DFT results

Formula & System & Method & Remark & Result \\
\hline
Ca-substituted perovskite SrTiO₃ (4 Ca on Sr sites per 8 formula units) & one quasi-random cell, (001) film clamped to the lattice of SrVO3, space group Pm & PBEsol & not checked against measurements; for one orientation of the dopants & ω_min of the optical phonons at Γ (40-atom cell, nonanalytic term excluded) 38 1/cm; highest Γ-point optical phonon frequency (40-atom cell, without LO-TO splitting) 829 1/cm \\
Al/Sb co-substituted anatase TiO₂ with 1 Al and 1 Sb on the Ti sublattice per 8 f.u. & lowest-energy configuration found, relaxed to zero stress, space group P4̄2m & PBEsol & not checked against measurements & ω_min of the optical phonons at Γ (24-atom cell, nonanalytic term excluded) 70 1/cm; highest Γ-point optical phonon frequency (24-atom cell, without LO-TO splitting) 811 1/cm \\
perovskite BaTiO3 with 1 Mg for Ba in 8 formula units & stress-free, space group P4mm & PBEsol & not checked against measurements & ω_min of the optical phonons at Γ (40-atom cell, nonanalytic term excluded) 85 1/cm; highest Γ-point optical phonon frequency (40-atom cell, without LO-TO splitting) 786 1/cm \\
perovskite compound KNbO₃ & film orientation: (001), biaxial strain: -1%, space group: Cm, No. 8 & PBEsol & not checked against measurements; functionals give different space groups & ω_min of the optical phonons at Γ (20-atom cell, nonanalytic term excluded) 86 1/cm; highest Γ-point optical phonon frequency (20-atom cell, without LO-TO splitting) 894 1/cm \\
perovskite SrTiO3 with 4 Ca for Sr in 8 formula units & one quasi-random cell, (001) film at -3% biaxial strain, space group P42mc & PBEsol & not checked against measurements; for one orientation of the dopants & ω_min of the optical phonons at Γ (40-atom cell, nonanalytic term excluded) 54 1/cm; highest Γ-point optical phonon frequency (40-atom cell, without LO-TO splitting) 836 1/cm \\
anatase TiO2 & (112) film at 0% biaxial strain, space group I41/amd & PBEsol & not checked against measurements & ω_min of the optical phonons at Γ (24-atom cell, nonanalytic term excluded) 70 1/cm; highest Γ-point optical phonon frequency (24-atom cell, without LO-TO splitting) 807 1/cm \\
a (100) superlattice of rutile TiO2 and GeO2 & 1 and 3 cation planes in turn, stress-free, space group P2/m & PBEsol & not checked against measurements & ω_min of the optical phonons at Γ (24-atom cell, nonanalytic term excluded) 91 1/cm; highest Γ-point optical phonon frequency (24-atom cell, without LO-TO splitting) 808 1/cm \\
Mg-substituted rutile TiO₂ (8-f.u. supercell, 1 Mg_Ti, 1 oxygen vacancy) & film orientation: (001), biaxial strain: -2%, space group: Cm, configuration: lowest in energy found & PBEsol & not checked against measurements & ω_min of the optical phonons at Γ (23-atom cell, nonanalytic term excluded) 29 1/cm; highest Γ-point optical phonon frequency (23-atom cell, without LO-TO splitting) 856 1/cm \\
rutile TiO2 with 1 Al for Ti and 1 Ta for Ti in 8 formula units & lowest arrangement found, (110) film clamped to the lattice of MoO2, space group Cm & PBEsol & not checked against measurements; for one orientation of the dopants & ω_min of the optical phonons at Γ (24-atom cell, nonanalytic term excluded) 35 1/cm; highest Γ-point optical phonon frequency (24-atom cell, without LO-TO splitting) 843 1/cm \\
perovskite compound CdTiO₃ & stress-free, space group Pna21 & PBEsol & not checked against measurements & ω_min of the optical phonons at Γ (20-atom cell, nonanalytic term excluded) 83 1/cm; highest Γ-point optical phonon frequency (20-atom cell, without LO-TO splitting) 767 1/cm \\
perovskite compound LaAlO₃ & (001) film, -2% epitaxial strain, I4/mcm structure & PBEsol & not checked against measurements & ω_min of the optical phonons at Γ (20-atom cell, nonanalytic term excluded) 74 1/cm; highest Γ-point optical phonon frequency (20-atom cell, without LO-TO splitting) 779 1/cm \\
TiO₂/SnO₂ superlattice (rutile phase, (001) stacking) & 5 and 1 cation planes in turn, stress-free, space group Cmcm & PBEsol & not checked against measurements; the rutile cell can't hold a distortion that may lower it & ω_min of the optical phonons at Γ (36-atom cell, nonanalytic term excluded) 43 1/cm; highest Γ-point optical phonon frequency (36-atom cell, without LO-TO splitting) 785 1/cm \\
perovskite LaScO3 & (110) film at -2% biaxial strain, space group Pnma & PBEsol & not checked against measurements & ω_min of the optical phonons at Γ (20-atom cell, nonanalytic term excluded) 92 1/cm; highest Γ-point optical phonon frequency (20-atom cell, without LO-TO splitting) 675 1/cm \\
TiO₂/ZrO₂ superlattice (rutile phase, (001) stacking) & 1 and 3 cation planes in turn, stress-free, space group Cmmm & PBEsol & not checked against measurements & ω_min of the optical phonons at Γ (24-atom cell, nonanalytic term excluded) 51 1/cm; highest Γ-point optical phonon frequency (24-atom cell, without LO-TO splitting) 776 1/cm \\
rutile-type TiO₂ with 1 Al and 1 Ta substituted on the Ti sublattice per 8-formula-unit cell & (101) film strained to lattice-match SnO₂, minimum-energy configuration among those sampled, P1 space group & PBEsol & not checked against measurements; for one orientation of the dopants & ω_min of the optical phonons at Γ (24-atom cell, nonanalytic term excluded) 49 1/cm; highest Γ-point optical phonon frequency (24-atom cell, without LO-TO splitting) 800 1/cm \\
SrTiO₃ perovskite with 2 Y on Ti sites and 1 oxygen vacancy per 4 f.u. & lowest in energy of the configurations tested, no applied stress, space group Pm & PBEsol & not checked against measurements & ω_min of the optical phonons at Γ (19-atom cell, nonanalytic term excluded) 60 1/cm; highest Γ-point optical phonon frequency (19-atom cell, without LO-TO splitting) 764 1/cm \\